First-principles data

Formula, Case, Method, Remark, Result
"gallium zinc oxide (amorphous, 5 Ga per 1 Zn)", "O atom (neighbours Ga at 1.83 Å (which has 4 O), Ga at 1.93 Å (4 O), Ga at 2.13 Å (5 O), Zn at 2.24 Å (4 O)), defect-free, quenched sample 1, 1 eV broadening, energy scale calibrated to ZnO's measured peak", LAK with a full core hole on r2SCAN geometries, such values missed their lab check; a learned potential made the glass, "O K-edge onset energy (σ = 0.25 Mb) 532.80 eV; spectral centroid Ec of the oxygen K-edge absorption in the range 528 to 548 eV 538.71 eV; E_peak (O K-edge XAS, peak 1 of 3) 534.6 eV; O K-edge absorption peak energy (2nd of 3 peaks) 538.2 eV; hν at O K-edge XAS peak 3 of 3 544.3 eV"
"gallium zinc oxide (amorphous, 1 Ga per 2 Zn)", "O atom (neighbours Zn at 1.95 Å (which has 3 O), Zn at 1.99 Å (4 O), Ga at 2.06 Å (5 O), Zn at 2.11 Å (5 O); 2.63 Å from the defect) at an O vacancy (charge +2; the missing O was bonded to 4 Zn; nearest metals Zn at 2.2 Å, Zn at 2.6 Å, Zn at 2.8 Å, Ga at 3.1 Å and Zn at 3.3 Å), 1 eV broadening, energy scale calibrated to ZnO's measured peak", LAK with a full core hole on r2SCAN geometries, such values missed their lab check; a learned potential made the glass; includes a lasting rearrangement of the glass, "O K-edge onset energy (σ = 0.25 Mb) 531.87 eV; spectral centroid Ec of the oxygen K-edge absorption in the range 528 to 548 eV 538.39 eV; E_peak (O K-edge XAS, peak 1 of 3) 534.0 eV; O K-edge absorption peak energy (2nd of 3 peaks) 538.5 eV; hν at O K-edge XAS peak 3 of 3 544.6 eV"
"indium zinc oxide (amorphous, 2 In per 1 Zn)", "O atom (neighbours Zn at 1.94 Å (which has 4 O), In at 2.17 Å (5 O), In at 2.28 Å (5 O), In at 2.33 Å (5 O)), defect-free, quenched sample 3, 1 eV broadening, energy scale calibrated to ZnO's measured peak", LAK with a full core hole on r2SCAN geometries, such values missed their lab check; a learned potential made the glass, "O K-edge onset energy (σ = 0.25 Mb) 531.38 eV; spectral centroid Ec of the oxygen K-edge absorption in the range 528 to 548 eV 538.39 eV; E_peak (O K-edge XAS, peak 1 of 4) 533.2 eV; O K-edge absorption peak energy (2nd of 4 peaks) 537.1 eV; hν at O K-edge XAS peak 3 of 4 540.0 eV; O K-edge XANES peak energy (peak 4 of 4) 542.7 eV"
amorphous In-Ga-Zn oxide (In:Ga:Zn = 3:1:1), "O atom (neighbours Ga at 1.81 Å (which has 4 O), Zn at 1.99 Å (4 O), In at 2.17 Å (5 O); 2.47 Å from the defect) at an O vacancy (charge +2; the missing O was bonded to 2 In, 1 Ga and 1 Zn; nearest metals Zn at 2.3 Å, In at 2.5 Å, In at 2.7 Å, Ga at 2.9 Å and In at 3.1 Å), 1 eV broadening, energy scale calibrated to ZnO's measured peak", r2SCAN with a full core hole, such values missed their lab check; a learned potential made the glass, "O K-edge onset energy (σ = 0.25 Mb) 531.73 eV; spectral centroid Ec of the oxygen K-edge absorption in the range 528 to 548 eV 538.62 eV; E_peak (O K-edge XAS, peak 1 of 4) 533.2 eV; O K-edge absorption peak energy (2nd of 4 peaks) 537.0 eV; hν at O K-edge XAS peak 3 of 4 538.8 eV; O K-edge XANES peak energy (peak 4 of 4) 546.4 eV"
"indium gallium oxide (amorphous, 1 In per 1 Ga)", "O atom (neighbours Ga at 1.84 Å (which has 4 O), Ga at 2.08 Å (5 O), Ga at 2.18 Å (5 O), In at 2.23 Å (6 O)), defect-free, quenched sample 8, 1 eV broadening, energy scale calibrated to ZnO's measured peak", r2SCAN with half a core hole, such values missed their lab check; a learned potential made the glass, "O K-edge onset energy (σ = 0.25 Mb) 532.04 eV; spectral centroid Ec of the oxygen K-edge absorption in the range 528 to 548 eV 539.04 eV; E_peak (O K-edge XAS, peak 1 of 3) 534.8 eV; O K-edge absorption peak energy (2nd of 3 peaks) 536.6 eV; hν at O K-edge XAS peak 3 of 3 540.4 eV"
amorphous InGaZnO4 of low density (5.24 g/cm³), "O atom (neighbours Ga at 1.80 Å (which has 4 O), Zn at 1.91 Å (2 O), In at 2.12 Å (5 O); 3.22 Å from the defect) at an O vacancy (charge 0; the missing O was bonded to 2 In, 1 Ga and 1 Zn; nearest metals Ga at 1.6 Å, Zn at 1.7 Å, In at 2.5 Å, In at 3.2 Å and Ga at 3.8 Å), 1 eV broadening, energy scale calibrated to ZnO's measured peak", r2SCAN with a full core hole, such values missed their lab check; a learned potential made the glass, "O K-edge onset energy (σ = 0.25 Mb) 531.40 eV; spectral centroid Ec of the oxygen K-edge absorption in the range 528 to 548 eV 538.93 eV; E_peak (O K-edge XAS, peak 1 of 3) 533.9 eV; O K-edge absorption peak energy (2nd of 3 peaks) 540.9 eV; hν at O K-edge XAS peak 3 of 3 543.9 eV"
amorphous Ga-Zn oxide (Ga:Zn = 2:1), "O atom (neighbours Ga at 1.83 Å (which has 4 O), Ga at 1.84 Å (4 O), Zn at 1.94 Å (4 O); 2.25 Å from the defect) at an O vacancy (charge 0; the missing O was bonded to 2 Ga and 1 Zn; nearest metals Ga at 1.4 Å, Ga at 1.7 Å, Zn at 2.3 Å, Ga at 3.1 Å and Ga at 3.1 Å), 1 eV broadening, energy scale calibrated to ZnO's measured peak", r2SCAN with a full core hole, such values missed their lab check; a learned potential made the glass, "O K-edge onset energy (σ = 0.25 Mb) 532.68 eV; spectral centroid Ec of the oxygen K-edge absorption in the range 528 to 548 eV 538.89 eV; E_peak (O K-edge XAS, peak 1 of 2) 535.3 eV; O K-edge absorption peak energy (2nd of 2 peaks) 545.8 eV"
"gallium zinc oxide (amorphous, 1 Ga per 5 Zn)", "O atom (neighbours Zn at 1.93 Å (which has 4 O), Zn at 1.97 Å (4 O), Zn at 2.02 Å (4 O), Zn at 2.05 Å (4 O)), defect-free, quenched sample 2, 1 eV broadening, energy scale calibrated to ZnO's measured peak", r2SCAN with a full core hole, such values missed their lab check; a learned potential made the glass, "O K-edge onset energy (σ = 0.25 Mb) 532.32 eV; spectral centroid Ec of the oxygen K-edge absorption in the range 528 to 548 eV 538.31 eV; E_peak (O K-edge XAS, peak 1 of 2) 535.2 eV; O K-edge absorption peak energy (2nd of 2 peaks) 544.1 eV"
"amorphous mixed oxide of indium, gallium and zinc in the atomic proportions 4:1:1", "O atom (of a hydroxyl; neighbours Zn at 2.06 Å (which has 4 O), Zn at 2.15 Å (4 O), In at 2.25 Å (6 O); H at 0.973 Å; 0.97 Å from the defect) at interstitial H (charge +1; as a hydroxyl; nearest metals Zn at 2.4 Å, Zn at 2.5 Å, In at 2.6 Å, Ga at 2.6 Å and Ga at 2.8 Å), 1 eV broadening, energy scale calibrated to ZnO's measured peak", LAK with a full core hole on r2SCAN geometries, such values missed their lab check; a learned potential made the glass, "O K-edge onset energy (σ = 0.25 Mb) 533.63 eV; spectral centroid Ec of the oxygen K-edge absorption in the range 528 to 548 eV 539.14 eV; E_peak (O K-edge XAS, peak 1 of 3) 535.7 eV; O K-edge absorption peak energy (2nd of 3 peaks) 537.5 eV; hν at O K-edge XAS peak 3 of 3 542.8 eV"
amorphous In-Ga-Zn oxide (In:Ga:Zn = 2:3:1), "O atom (neighbours Ga at 1.95 Å (which has 5 O), Zn at 1.99 Å (4 O), In at 2.13 Å (6 O); 3.48 Å from the defect) at an O vacancy (charge 0; the missing O was bonded to 1 In and 2 Ga; nearest metals In at 1.4 Å, Ga at 2.0 Å, Ga at 2.5 Å, Zn at 3.5 Å and Ga at 3.5 Å), 1 eV broadening, energy scale calibrated to ZnO's measured peak", LAK with a full core hole on r2SCAN geometries, such values missed their lab check; a learned potential made the glass, O K-edge onset energy (σ = 0.25 Mb) 532.02 eV; spectral centroid Ec of the oxygen K-edge absorption in the range 528 to 548 eV 538.27 eV; O K-edge NEXAFS peak energy (sole peak) 534.4 eV
amorphous In-Zn oxide (In:Zn = 1:2), "O atom (of a hydroxyl; neighbours In at 2.17 Å (which has 5 O), In at 2.33 Å (6 O), In at 2.34 Å (5 O); H at 0.970 Å; 0.97 Å from the defect) at interstitial H (charge +1; as a hydroxyl; nearest metals In at 2.5 Å, In at 2.5 Å, In at 2.6 Å, In at 2.7 Å and In at 3.5 Å), 1 eV broadening, energy scale calibrated to ZnO's measured peak", r2SCAN with half a core hole, such values missed their lab check; a learned potential made the glass; includes a lasting rearrangement of the glass, "O K-edge onset energy (σ = 0.25 Mb) 533.08 eV; spectral centroid Ec of the oxygen K-edge absorption in the range 528 to 548 eV 539.60 eV; E_peak (O K-edge XAS, peak 1 of 3) 537.7 eV; O K-edge absorption peak energy (2nd of 3 peaks) 540.4 eV; hν at O K-edge XAS peak 3 of 3 544.8 eV"
amorphous In-Ga-Zn oxide (In:Ga:Zn = 1:3:2), hydroxyl's O at interstitial H (charge +1), r2SCAN with a full core hole, such values missed their lab check; a learned potential made the glass; some sites include a lasting rearrangement of the glass, "mean O K-edge onset energy of the 3 sites coordinated by 1 Ga and 2 Zn (at a cross section of 0.25 Mb, 1 eV broadening, aligned to the experimental ZnO peak) 534.12 eV; mean O K-edge onset energy of the 6 sites coordinated by 1 In and 1 Ga (at a cross section of 0.25 Mb, 1 eV broadening, aligned to the experimental ZnO peak) 533.54 eV; mean O K-edge absorption onset over the 4 sites bonded to 1 In, 1 Ga and 1 Zn (cross-section threshold 0.25 Mb, 1 eV broadening, calibrated to the measured ZnO peak) 533.64 eV; mean O K-edge onset energy of the 3 sites coordinated by 1 In and 1 Zn (at a cross section of 0.25 Mb, 1 eV broadening, aligned to the experimental ZnO peak) 533.47 eV; mean O K-edge onset energy of the 5 sites coordinated by 1 In and 2 Zn (at a cross section of 0.25 Mb, 1 eV broadening, aligned to the experimental ZnO peak) 533.41 eV; normalized first moment of the O K-edge absorption spectrum over 528–548 eV (1 eV broadening, calibrated to the measured ZnO peak, 35-site average) 539.43 eV"
"indium zinc oxide (amorphous, 1 In per 5 Zn)", "O atom (neighbours Zn at 1.96 Å (which has 4 O), Zn at 2.00 Å (5 O), In at 2.16 Å (6 O), In at 2.18 Å (6 O)), defect-free, quenched sample 1, 1 eV broadening, energy scale calibrated to ZnO's measured peak", LAK with a full core hole on r2SCAN geometries, such values missed their lab check; a learned potential made the glass, "O K-edge onset energy (σ = 0.25 Mb) 531.67 eV; spectral centroid Ec of the oxygen K-edge absorption in the range 528 to 548 eV 538.67 eV; E_peak (O K-edge XAS, peak 1 of 2) 533.9 eV; O K-edge absorption peak energy (2nd of 2 peaks) 539.0 eV"
amorphous In-Ga-Zn oxide (In:Ga:Zn = 4:2:3), "O atom (of a hydroxyl; neighbours Ga at 2.11 Å (which has 6 O), In at 2.18 Å (6 O), In at 2.51 Å (6 O); H at 1.008 Å; 1.01 Å from the defect) at interstitial H (charge +1; as a hydroxyl; nearest metals Ga at 2.5 Å, In at 2.5 Å, In at 2.6 Å, Ga at 2.7 Å and In at 2.8 Å), 1 eV broadening, energy scale calibrated to ZnO's measured peak", LAK with a full core hole on r2SCAN geometries, such values missed their lab check; a learned potential made the glass, O K-edge onset energy (σ = 0.25 Mb) 533.08 eV; spectral centroid Ec of the oxygen K-edge absorption in the range 528 to 548 eV 539.35 eV; O K-edge NEXAFS peak energy (sole peak) 539.9 eV
amorphous In-Ga-Zn oxide (In:Ga:Zn = 2:1:1), "O atom (of a hydroxyl; neighbours Zn at 2.00 Å (which has 4 O), In at 2.26 Å (5 O), In at 2.40 Å (5 O); H at 0.983 Å; 0.98 Å from the defect) at interstitial H (charge +1; as a hydroxyl; nearest metals Zn at 2.6 Å, In at 2.7 Å, In at 3.0 Å, In at 3.0 Å and In at 3.0 Å), 1 eV broadening, energy scale calibrated to ZnO's measured peak", r2SCAN with a full core hole, such values missed their lab check; a learned potential made the glass; includes a lasting rearrangement of the glass, O K-edge onset energy (σ = 0.25 Mb) 533.16 eV; spectral centroid Ec of the oxygen K-edge absorption in the range 528 to 548 eV 539.33 eV; O K-edge NEXAFS peak energy (sole peak) 537.0 eV
"amorphous mixed oxide of indium, gallium and zinc in the atomic proportions 3:1:2", "O atom (neighbours Ga at 1.86 Å (which has 4 O), Zn at 1.86 Å (4 O), In at 2.18 Å (6 O)), defect-free, quenched sample 6, 1 eV broadening, energy scale calibrated to ZnO's measured peak", r2SCAN with half a core hole, such values missed their lab check; a learned potential made the glass, "O K-edge onset energy (σ = 0.25 Mb) 531.97 eV; spectral centroid Ec of the oxygen K-edge absorption in the range 528 to 548 eV 538.75 eV; E_peak (O K-edge XAS, peak 1 of 4) 534.5 eV; O K-edge absorption peak energy (2nd of 4 peaks) 538.0 eV; hν at O K-edge XAS peak 3 of 4 540.4 eV; O K-edge XANES peak energy (peak 4 of 4) 543.3 eV"
amorphous In-Ga oxide (In:Ga = 1:2), "O atom (neighbours Ga at 1.80 Å (which has 4 O), Ga at 1.85 Å (4 O), In at 2.39 Å (6 O)), defect-free, quenched sample 6, 1 eV broadening, energy scale calibrated to ZnO's measured peak", r2SCAN with a full core hole, such values missed their lab check; a learned potential made the glass, "O K-edge onset energy (σ = 0.25 Mb) 532.28 eV; spectral centroid Ec of the oxygen K-edge absorption in the range 528 to 548 eV 538.36 eV; E_peak (O K-edge XAS, peak 1 of 3) 534.5 eV; O K-edge absorption peak energy (2nd of 3 peaks) 541.7 eV; hν at O K-edge XAS peak 3 of 3 545.3 eV"
"indium gallium oxide (amorphous, 1 In per 5 Ga)", "O atom (neighbours Ga at 1.98 Å (which has 6 O), In at 2.11 Å (5 O), In at 2.12 Å (5 O)), defect-free, quenched sample 7, 1 eV broadening, energy scale calibrated to ZnO's measured peak", r2SCAN with a full core hole, such values missed their lab check; a learned potential made the glass, "O K-edge onset energy (σ = 0.25 Mb) 531.44 eV; spectral centroid Ec of the oxygen K-edge absorption in the range 528 to 548 eV 538.40 eV; E_peak (O K-edge XAS, peak 1 of 4) 532.6 eV; O K-edge absorption peak energy (2nd of 4 peaks) 536.0 eV; hν at O K-edge XAS peak 3 of 4 540.7 eV; O K-edge XANES peak energy (peak 4 of 4) 543.9 eV"
"indium zinc oxide (amorphous, 1 In per 3 Zn)", "O atom (neighbours Zn at 1.87 Å (which has 3 O), Zn at 2.02 Å (4 O), Zn at 2.08 Å (4 O), In at 2.26 Å (5 O); 1.49 Å from the defect) at an O vacancy (charge +2; the missing O was bonded to 1 In and 3 Zn; nearest metals Zn at 2.1 Å, Zn at 2.1 Å, In at 2.5 Å, Zn at 2.8 Å and In at 3.3 Å), 1 eV broadening, energy scale calibrated to ZnO's measured peak", LAK with a full core hole on r2SCAN geometries, such values missed their lab check; a learned potential made the glass, "O K-edge onset energy (σ = 0.25 Mb) 531.96 eV; spectral centroid Ec of the oxygen K-edge absorption in the range 528 to 548 eV 538.39 eV; E_peak (O K-edge XAS, peak 1 of 4) 533.4 eV; O K-edge absorption peak energy (2nd of 4 peaks) 536.2 eV; hν at O K-edge XAS peak 3 of 4 540.5 eV; O K-edge XANES peak energy (peak 4 of 4) 544.2 eV"
"gallium zinc oxide (amorphous, 1 Ga per 1 Zn)", "O atom (neighbours Ga at 1.93 Å (which has 4 O), Zn at 1.94 Å (4 O), Ga at 2.00 Å (3 O), Zn at 2.07 Å (4 O); 1.7 Å from the defect) at an O vacancy (charge 0; the missing O was bonded to 2 Ga and 1 Zn; nearest metals Ga at 1.4 Å, Zn at 1.8 Å, Ga at 2.0 Å, Zn at 3.1 Å and Zn at 3.2 Å), 1 eV broadening, energy scale calibrated to ZnO's measured peak", r2SCAN with a full core hole, such values missed their lab check; a learned potential made the glass, "O K-edge onset energy (σ = 0.25 Mb) 532.45 eV; spectral centroid Ec of the oxygen K-edge absorption in the range 528 to 548 eV 538.99 eV; E_peak (O K-edge XAS, peak 1 of 3) 533.7 eV; O K-edge absorption peak energy (2nd of 3 peaks) 536.5 eV; hν at O K-edge XAS peak 3 of 3 542.1 eV"
"amorphous mixed oxide of indium, gallium and zinc in the atomic proportions 3:2:1", "O atom (neighbours In at 2.07 Å (which has 5 O), In at 2.16 Å (5 O), In at 2.17 Å (5 O), In at 2.30 Å (5 O)), defect-free, quenched sample 6, 1 eV broadening, energy scale calibrated to ZnO's measured peak", LAK with a full core hole on r2SCAN geometries, such values missed their lab check; a learned potential made the glass, "O K-edge onset energy (σ = 0.25 Mb) 531.68 eV; spectral centroid Ec of the oxygen K-edge absorption in the range 528 to 548 eV 538.36 eV; E_peak (O K-edge XAS, peak 1 of 2) 532.9 eV; O K-edge absorption peak energy (2nd of 2 peaks) 538.3 eV"
amorphous In-Ga-Zn oxide (In:Ga:Zn = 1:4:1), "O atom (neighbours Ga at 1.82 Å (which has 4 O), Ga at 1.85 Å (4 O), Zn at 2.22 Å (5 O)), defect-free, quenched sample 5, 1 eV broadening, energy scale calibrated to ZnO's measured peak", r2SCAN with half a core hole, such values missed their lab check; a learned potential made the glass, "O K-edge onset energy (σ = 0.25 Mb) 532.60 eV; spectral centroid Ec of the oxygen K-edge absorption in the range 528 to 548 eV 538.62 eV; E_peak (O K-edge XAS, peak 1 of 2) 535.9 eV; O K-edge absorption peak energy (2nd of 2 peaks) 539.5 eV"
amorphous In-Ga-Zn oxide (In:Ga:Zn = 2:1:3), "O atom (neighbours Zn at 1.98 Å (which has 4 O), Zn at 2.00 Å (5 O), Zn at 2.08 Å (4 O), In at 2.18 Å (5 O); 2.71 Å from the defect) at an O vacancy (charge +2; the missing O was bonded to 2 In and 1 Zn; nearest metals Zn at 2.3 Å, In at 2.3 Å, In at 2.8 Å, In at 3.1 Å and In at 3.2 Å), 1 eV broadening, energy scale calibrated to ZnO's measured peak", LAK with a full core hole on r2SCAN geometries, such values missed their lab check; a learned potential made the glass, "O K-edge onset energy (σ = 0.25 Mb) 531.35 eV; spectral centroid Ec of the oxygen K-edge absorption in the range 528 to 548 eV 538.44 eV; E_peak (O K-edge XAS, peak 1 of 3) 534.3 eV; O K-edge absorption peak energy (2nd of 3 peaks) 540.1 eV; hν at O K-edge XAS peak 3 of 3 544.6 eV"
"amorphous mixed oxide of indium, gallium and zinc in the atomic proportions 2:2:1", "O atom (neighbours Ga at 1.95 Å (which has 5 O), Ga at 2.05 Å (5 O), In at 2.19 Å (5 O), In at 2.29 Å (6 O)), defect-free, quenched sample 7, 1 eV broadening, energy scale calibrated to ZnO's measured peak", r2SCAN with half a core hole, such values missed their lab check; a learned potential made the glass, "O K-edge onset energy (σ = 0.25 Mb) 532.17 eV; spectral centroid Ec of the oxygen K-edge absorption in the range 528 to 548 eV 538.91 eV; E_peak (O K-edge XAS, peak 1 of 3) 534.9 eV; O K-edge absorption peak energy (2nd of 3 peaks) 537.8 eV; hν at O K-edge XAS peak 3 of 3 541.9 eV"
"amorphous mixed oxide of indium, gallium and zinc in the atomic proportions 2:1:2", "O atom (neighbours Ga at 1.89 Å (which has 5 O), Zn at 2.07 Å (3 O), Zn at 2.07 Å (4 O), Zn at 2.12 Å (5 O), Zn at 2.32 Å (4 O); 3.16 Å from the defect) at an O vacancy (charge 0; the missing O was bonded to 1 Ga and 3 Zn; nearest metals Zn at 1.2 Å, Ga at 1.9 Å, Zn at 2.3 Å, Zn at 2.6 Å and Zn at 3.6 Å), 1 eV broadening, energy scale calibrated to ZnO's measured peak", r2SCAN with half a core hole, such values missed their lab check; a learned potential made the glass, "O K-edge onset energy (σ = 0.25 Mb) 532.48 eV; spectral centroid Ec of the oxygen K-edge absorption in the range 528 to 548 eV 539.06 eV; E_peak (O K-edge XAS, peak 1 of 2) 534.8 eV; O K-edge absorption peak energy (2nd of 2 peaks) 540.8 eV"
"amorphous mixed oxide of indium, gallium and zinc in the atomic proportions 1:2:1", "O atom (neighbours Zn at 1.92 Å (which has 4 O), Ga at 1.99 Å (5 O), Ga at 2.09 Å (6 O), In at 2.18 Å (6 O)), defect-free, quenched sample 8, 1 eV broadening, energy scale calibrated to ZnO's measured peak", r2SCAN with half a core hole, such values missed their lab check; a learned potential made the glass, "O K-edge onset energy (σ = 0.25 Mb) 532.26 eV; spectral centroid Ec of the oxygen K-edge absorption in the range 528 to 548 eV 539.14 eV; E_peak (O K-edge XAS, peak 1 of 2) 534.0 eV; O K-edge absorption peak energy (2nd of 2 peaks) 541.2 eV"
amorphous Ga2O3, "O atom (neighbours Ga at 1.83 Å (which has 4 O), Ga at 1.85 Å (4 O), Ga at 2.01 Å (5 O)), defect-free, quenched sample 8, 1 eV broadening, energy scale calibrated to ZnO's measured peak", r2SCAN with half a core hole, such values missed their lab check; a learned potential made the glass, "O K-edge onset energy (σ = 0.25 Mb) 533.19 eV; spectral centroid Ec of the oxygen K-edge absorption in the range 528 to 548 eV 539.42 eV; E_peak (O K-edge XAS, peak 1 of 2) 535.1 eV; O K-edge absorption peak energy (2nd of 2 peaks) 538.9 eV"
amorphous In-Ga-Zn oxide (In:Ga:Zn = 1:1:4), "random O atom, defect-free", LAK with a full core hole on r2SCAN geometries, such values missed their lab check; a learned potential made the glass, "mean O K-edge onset energy of the 3 sites coordinated by 2 In and 2 Zn (at a cross section of 0.25 Mb, 1 eV broadening, aligned to the experimental ZnO peak) 531.61 eV; mean O K-edge absorption onset over the 3 sites bonded to 1 In, 2 Ga and 1 Zn (cross-section threshold 0.25 Mb, 1 eV broadening, calibrated to the measured ZnO peak) 532.43 eV; mean O K-edge absorption onset over the 6 sites bonded to 1 In, 1 Ga and 1 Zn (cross-section threshold 0.25 Mb, 1 eV broadening, calibrated to the measured ZnO peak) 531.85 eV; mean O K-edge absorption onset over the 4 sites bonded to 1 In, 1 Ga and 2 Zn (cross-section threshold 0.25 Mb, 1 eV broadening, calibrated to the measured ZnO peak) 532.07 eV"
amorphous In-Ga-Zn oxide (In:Ga:Zn = 10:1:1), "O atom (of a hydroxyl; neighbours Zn at 2.05 Å (which has 5 O), In at 2.26 Å (6 O), In at 2.27 Å (6 O); H at 0.968 Å; 0.97 Å from the defect) at interstitial H (charge +1; as a hydroxyl; nearest metals Zn at 2.5 Å, In at 2.7 Å, In at 2.8 Å, In at 2.8 Å and In at 3.4 Å), 1 eV broadening, energy scale calibrated to ZnO's measured peak", r2SCAN with a full core hole, such values missed their lab check; a learned potential made the glass, "O K-edge onset energy (σ = 0.25 Mb) 533.24 eV; spectral centroid Ec of the oxygen K-edge absorption in the range 528 to 548 eV 539.16 eV; E_peak (O K-edge XAS, peak 1 of 2) 536.1 eV; O K-edge absorption peak energy (2nd of 2 peaks) 539.4 eV"
"indium zinc oxide (amorphous, 1 In per 1 Zn)", "O atom (neighbours Zn at 1.98 Å (which has 4 O), In at 2.15 Å (5 O), In at 2.16 Å (5 O), Zn at 2.20 Å (5 O)), defect-free, quenched sample 6, 1 eV broadening, energy scale calibrated to ZnO's measured peak", r2SCAN with a full core hole, such values missed their lab check; a learned potential made the glass, "O K-edge onset energy (σ = 0.25 Mb) 531.22 eV; spectral centroid Ec of the oxygen K-edge absorption in the range 528 to 548 eV 538.29 eV; E_peak (O K-edge XAS, peak 1 of 2) 534.6 eV; O K-edge absorption peak energy (2nd of 2 peaks) 537.1 eV"